Sc$_{2}$MnNi$_{3}$ (Cmmm)
functional: PET-OMat-S (machine-learned potential)
bulk modulus: 115 GPa

SbAlAs$_{2}$ (P3m1)
functional: MACE-MPA-0 (machine-learned potential)
remark: doubtful: the cell is unstable against strain in DFT
bulk modulus: 33 GPa

FeWCl7 (P1)
functional: PET-OMat-S+D3(BJ) (machine-learned potential)
bulk modulus: 14 GPa

CeScNi$_{2}$Bi$_{2}$ (P$\bar{4}$m2)
functional: PET-OMat-S (machine-learned potential)
bulk modulus: 80 GPa

ThTeF2 (Pmmn)
functional: r²SCAN
bulk modulus: 100 GPa

RhNi3Cu4 (I4/mmm)
functional: MACE-MPA-0 (machine-learned potential)
bulk modulus: 158 GPa

NaLiNb$_{2}$S$_{4}$ (P$\bar{3}$m1)
functional: rVV10
bulk modulus: 79 GPa

Ta$_{7}$Pd (Pm$\bar{3}$)
functional: PBEsol
bulk modulus: 216 GPa

Zr$_{3}$Nb$_{3}$Ir$_{2}$ (Pmm2), on the lattice of Ti3Nb3Ir2
functional: PBEsol
bulk modulus: 297 GPa

RbKCu$_{4}$Cl$_{4}$I$_{2}$ (Pm)
functional: PET-MAD-S 1.6 (machine-learned potential)
bulk modulus: 16 GPa

Hg4Se3Te (R3m)
functional: PET-MAD-S 1.6 (machine-learned potential)
bulk modulus: 44 GPa

Fe$_{2}$Al$_{3}$Sn (Fd$\bar{3}$m)
functional: SevenNet-l3i5 (machine-learned potential)
bulk modulus: 104 GPa

Nb$_{2}$AuAl (I4/mmm)
functional: r²SCAN
bulk modulus: 176 GPa

BBr$_{3}$ (P6$_{3}$/m), at 8 GPa
functional: PBEsol+D3
bulk modulus: 50 GPa

Co$_{2}$Cu$_{7}$ (P$\bar{3}$1m)
functional: PBEsol
bulk modulus: 182 GPa

NaCaScF$_{6}$ (P3)
functional: PET-MAD-S 1.6 (machine-learned potential)
bulk modulus: 90 GPa

CaLu$_{2}$O$_{4}$ (Fd$\bar{3}$m)
functional: HSE06
bulk modulus: 127 GPa

Ti$_{3}$Ru (Fm$\bar{3}$m)
functional: PET-OMat-S (machine-learned potential)
bulk modulus: 133 GPa

ZnPt$_{4}$Ni$_{2}$Pd$_{2}$ (Imm2)
functional: PET-OMat-S (machine-learned potential)
bulk modulus: 196 GPa

CsBi$_{2}$ (Fd$\bar{3}$m)
functional: PBEsol
bulk modulus: 33 GPa

Ga$_{5}$P$_{2}$As$_{2}$Sb (C2)
functional: MACE-MPA-0 (machine-learned potential)
bulk modulus: 67 GPa

TiPt$_{7}$ (I4/mmm)
functional: EAM (force field)
bulk modulus: 249 GPa

V$_{2}$GaC MAX phase
functional: HSE06
bulk modulus: 202 GPa

CuTlTe$_{2}$ (P$\bar{4}$m2)
functional: r²SCAN
bulk modulus: 44 GPa